{"formula": "Hf3Pt2CoAl3", "sg": "P-62m, hexagonal", "xc": "GGA-PBEsol", "formation energy [eV/atom]": -0.88}
{"formula": "AgCdGaTe3", "sg": "Cm, monoclinic", "case": "ordered Cm structure with 57% unlike-atom pairs", "xc": "PET-OMAD-S+D3(BJ) (machine-learned potential)", "shear modulus (Hill average) [GPa]": 15.19, "Young's modulus (Hill average) [GPa]": 41.40, "highest zone-centre vibration of the computed cell [cm⁻¹]": 232.4, "energy relative to the Cm order with 71% unlike pairs [meV/atom]": 1.675, "Poisson's ratio (Hill average)": 0.362, "longitudinal speed of sound in a polycrystal [km/s]": 3.382}
{"formula": "Cu5Ge", "sg": "R32, rhombohedral", "case": "under uniaxial strain of -0.75% in the [11-20] direction", "xc": "PET-OMat-S (machine-learned potential)", "energy relative to the unstrained cell [meV/atom]": 0.234, "uniaxial stress, positive in tension [GPa]": -0.759}
{"formula": "PtPd3Fe4", "sg": "I4/mmm, tetragonal", "case": "(100)-layered antiferromagnetic order", "xc": "rMS-RPBEl", "density of states within about 0.4 eV of the Fermi level [states/eV per atom]": 0.916, "largest spin moment on one atom [μB]": 2.952}
{"formula": "Ga5AlAs4Sb2", "sg": "P3m1, trigonal", "xc": "r²SCAN0", "theoretical smallest direct gap [eV]": 1.233}
{"formula": "Ba2RuZnN", "sg": "P4/mmm", "xc": "PBEsol+DMFT", "largest lasting moment of a d shell in the paramagnet [μB]": 0.036, "largest instantaneous moment of a d shell [μB]": 1.468, "mass enhancement of the quasiparticles": 1.077}
{"formula": "Al2SbBi", "sg": "R-3m, rhombohedral", "xc": "r²SCAN", "density of states within about 0.2 eV of the Fermi level [states/eV per atom]": 0.475, "mean Fermi velocity [10⁵ m/s]": 8.564}
{"formula": "C8H6CrS4", "sg": "P-1, triclinic", "xc": "HSE", "theoretical band gap [eV]": 2.77}
{"formula": "Fr4CdP2", "sg": "R-3m, rhombohedral", "xc": "GGA-PBEsol", "remark": "doubtful: the gap is so narrow that the bands may be inverted", "electron effective mass [m_e]": 0.21}
{"formula": "CsSbF4", "sg": "C2, monoclinic", "case": "cell parameters taken from CsAsF4", "xc": "GGA-PBEsol", "remark": "doubtful", "hole mass (harmonic mean over directions) [m_e]": 5.470}
{"formula": "Y4AsC2Se", "sg": "P2/m, monoclinic", "xc": "GGA-PBEsol", "formation energy [eV/atom]": -0.99}
{"formula": "CClN", "sg": "R3m", "xc": "PET-MAD-S 1.6+D3(BJ) (machine-learned potential)", "formation energy [eV/atom]": 0.27}
{"formula": "IrPtCuAl3", "sg": "Pmm2, orthorhombic", "xc": "GGA-PBEsol", "density of states within about 0.2 eV of the Fermi level [states/eV per atom]": 0.513}
{"formula": "In3Al2As2Sb3", "sg": "R3m, rhombohedral", "case": "-1% isotropic strain within the (0001) plane", "xc": "r²SCANh", "theoretical smallest direct gap [eV]": 0.280}
{"formula": "NbRu5Al4", "sg": "P4/mmm, tetragonal", "xc": "r²SCAN", "density of states within about 0.2 eV of the Fermi level [states/eV per atom]": 0.571}
{"formula": "Fe2NiSi", "sg": "P4/mmm, tetragonal", "xc": "r²SCAN", "formation energy [eV/atom]": -0.27}